Calculated properties

- Hg4MgSTeSe3 [Pm]: N12 (remark: doubtful: it includes the strain energy of another functional's geometry) MgHg4SSe4–MgHg4STe4 mixing energy (R3m endmembers as reference) 10.76 meV/atom
- Hg4MgSTe2Se2 [Pm]: DFT (r2SCAN) MgHg4SSe4–MgHg4STe4 mixing energy (R3m endmembers as reference) 6.819 meV/atom